{"compound": "TaNbRu", "space_group": "I4mm", "method": "PET-MAD-S 1.6 (machine-learned potential)", "elastic modulus C44 [GPa]": 106.7, "ν (Hill average)": 0.296}